Simulation summary

| formula | space group | method | result |
|---|---|---|---|
| monoclinic C9H14N2O6 | P2_1, monoclinic | r²SCAN+rVV10 | average Bader charge of C 0.74 e; average Bader charge of H 0.25 e; average Bader charge of O -1.24 e; average Bader charge of N -1.34 e |
| monoclinic La3Ir4Ga7 | C2/m, monoclinic | r2SCAN | average Bader charge of La 1.53 e; average Bader charge of Ir -1.46 e; average Bader charge of Ga 0.18 e |
| hexagonal SrPd2Ag3 | P6/mmm, hexagonal | r2SCAN | average Bader charge of Sr 1.43 e; average Bader charge of Pd -0.47 e; average Bader charge of Ag -0.16 e |
| tetragonal WFeRh2 | I4/mmm, tetragonal | r2SCAN | average Bader charge of W 0.88 e; average Bader charge of Fe 0.42 e; average Bader charge of Rh -0.65 e |
| tetragonal RbTcO2F4 | P-42_1m, tetragonal | r²SCAN+rVV10 | average Bader charge of Rb 0.94 e; average Bader charge of Tc 2.89 e; average Bader charge of O -0.59 e; average Bader charge of F -0.66 e |
| Ag2Al | P21/m | r2SCAN | average Bader charge of Ag -0.45 e; average Bader charge of Al 0.91 e |
| YRhZn3 | P21/m | r2SCAN | average Bader charge of Y 1.68 e; average Bader charge of Rh -1.13 e; average Bader charge of Zn -0.18 e |
| TaRuSi | Ima2 | r2SCAN | average Bader charge of Ta 1.34 e; average Bader charge of Ru -0.89 e; average Bader charge of Si -0.44 e |